Calculated properties

ordered W₀.₈Mo₀.₂ (I4/mmm), (107) slab by r²SCAN -> surface energy 3.65 J/m²
KPtGa6 (P4/mmm), (101) surface, another cut by r²SCAN -> surface energy 0.78 J/m²
Ba2HfRuSiO3 (P4/nmm), (001) surface by r²SCAN -> surface energy 0.43 J/m²
SrBeGeO₄ (Cc), (11-1) slab by r²SCAN -> surface energy 1.28 J/m²
Zr₁₆Si₄C₅N₁₅ (P3m1), (10-13) slab by r²SCAN -> surface energy 2.37 J/m²
NaNbTe₂ (R3m), (0001) slab by r2SCAN+rVV10 (remark: may be polar) -> surface energy 0.65 J/m²
KTlTa₂Te₂O₁₂ (Imm2), (001) slab by r²SCAN (remark: may be polar) -> surface energy 1.14 J/m²
TlCu4Au3O12 (Im-3), (211) surface by r²SCAN -> surface energy 1.23 J/m²
Ta₇Nb₁₂N₂₀ (R-3m), (01-12) slab by r²SCAN -> surface energy 2.45 J/m²
LiNi₂AlO₆ (C2/m), (001) slab, no spin by r2SCAN+U+rVV10 (remark: may be polar) -> surface energy 1.05 J/m²
AuNb₂S₄ (R-3m), (0001) slab by r2SCAN+rVV10 -> surface energy 0.24 J/m²
NaLa₂SbO₆ (P2₁/c), (011) slab by r2SCAN+U -> surface energy 1.03 J/m²
B₂CS (I-42d), (112) slab by r²SCAN -> surface energy 1.82 J/m²
PtCu₂Au₅ (P4/mmm), (112) slab by r²SCAN -> surface energy 1.12 J/m²
ScAlHf₃MoN₆ (C2), (10-1) slab by r²SCAN -> surface energy 1.60 J/m²
TaO₂ (I4₁/a), (100) slab by r²SCAN -> surface energy 1.24 J/m²